| crystal | space group | theory | electron effective mass for density of states calculations [m_0] | electron effective density of states (Nc) at 300 K [cm⁻³] | energy separation to the next conduction band of the same spin [eV] | valence-band hole effective mass [m_0] | hole DOS effective mass [m_0] | N$_{v}$ at 300 K [cm⁻³] |
|---|---|---|---|---|---|---|---|---|
| Mo$_{5}$O$_{14}$ | No. 2 | r2SCAN+U | 3.5 | 1.7e+20 | 0.00 | 1.2 | 2.9 | 1.2e+20 |